Computed values

Crystal & Symmetry & Case & Theory & Remark & Result \\
\hline
zinc-blende ZnS & F$\bar{4}$3m, cubic & +1.5% [111] uniaxial strain, lateral dimensions fixed & Stillinger-Weber (force field) & - & strain energy per atom 1.408 meV per atom; uniaxial tensile stress (negative in compression) 1.527 GPa \\
Ca$_2$SnTiO$_6$ & P4/mmm, tetragonal & - & DFT (PBE) & - & lowest q = 0 optical phonon frequency ν$_{opt}$ (minus sign if imaginary) -166.8 cm⁻¹ \\
CuI & P4/nmm & -2% uniaxial strain along [110] & r2SCAN+rVV10 & - & strain energy per atom -0.192 meV per atom; uniaxial tensile stress (negative in compression) 0.107 GPa \\
1T-platinum(IV) selenide & P$\bar{3}$m1, trigonal & biaxial ε$_∥$ = -1.5%, (0001) plane & rev-vdW-DF2 & - & lowest q = 0 optical phonon frequency ν$_{opt}$ (minus sign if imaginary) 167.2 cm⁻¹ \\
In$_5$P$_2$As$_2$Sb & Imm2, orthorhombic & - & DFT (PBEsol) & - & formation enthalpy -0.15 eV atom⁻¹ \\
W$_2$Ta$_2$Ge$_3$Si$_5$ & Pm, monoclinic & - & optB88-vdW & - & calculated band-gap energy 0.00 eV \\
Pb2TeSe5 & C2/c & - & DFT (PBE) & doubtful: it includes the strain energy of another functional's geometry & formation enthalpy -0.14 eV atom⁻¹ \\
Co2Ni2GeSi3 & Pm & +3% biaxial strain in the (001) plane & DFT (PBE) & - & cell length a 5.414 Å; lattice parameter b 3.309 Å; lattice constant c 5.688 Å; theoretical density 6.391 g/cm³; mean NN distance 2.308 Å; minimum distance from Ni to its nearest neighbors 2.277 Å \\